DFT results

Experimentally, ZnSiAs2 (I-42d) has a formation enthalpy of -92.9 kJ/mol. With r2SCAN, we obtain for chalcopyrite ZnSiAs2 (space group I-42d) an E$_f$ of -0.28 eV per atom.